Computed values

Compound, Space group, Functional, Result
CaMgSi2P4, C2, r2SCAN+rVV10, magnetic moment 0.0 μB/atom
Ti2MoGa, Fm-3m, isotropic Eliashberg theory in PBEsol, superconducting temperature by isotropic Eliashberg theory 0.0 K
CaMo6S8, R-3, r²SCAN, redness a* less yellowness b* -9
Cd3Sc2Ge3O12, Ia-3d, r²SCAN, formation energy -2.2 eV/atom
SrAsBr, "P4mm, #99", r2SCAN+rVV10, density 4.89 g/cm³; cohesive energy 3.85 eV/atom; states at Fermi level 0.277 per eV per atom
AgNa5Sb2S6, "Pm, #6", HSE, volume 25 Å³/atom
KTlWO4, P-1, HSE, calculated band gap 5.0 eV
ZnSr2P2, "Ibam, #72", r²SCAN, formation energy -1.1 eV/atom